We ran DFT (r2SCAN) on a scandium substitutional in W (space group Pm-3n, No. 223) (most stable of the symmetry-inequivalent sites) and found that its q_Bader(Sc) is 1.40 e, its Sc magnetic moment is 0 Bohr magnetons, its relaxation volume is 2.6 Å3 and its nearest Sc–W separation is 2.58 Å. When a scandium atom occupying a tungsten lattice site in WN (space group Pm-3m, No. 221) is calculated with DFT (r2SCAN), the q_Bader(Sc) is 1.69 e, the Sc magnetic moment is 0 Bohr magnetons, the relaxation volume is 3.1 Å3 and the nearest Sc–N separation is 2.13 Å. We ran DFT (r2SCAN) on scandium diffusion by exchange with a vacancy in CoSi2 (space group Fm-3m, No. 225) (initial configuration Sc on Co site plus V(Co), ground-state pair has Sc shifted to the Si site) and found that its QTAIM (Bader) net atomic charge of Sc at the saddle point is 1.45 e, its magnetic moment of Sc at the transition state is 0 Bohr magnetons, its relaxation volume at the saddle point is 13.2 Å3, its minimum Sc-Si distance at the transition state is 2.53 Å and its minimum Sc-Co distance at the transition state is 2.57 Å.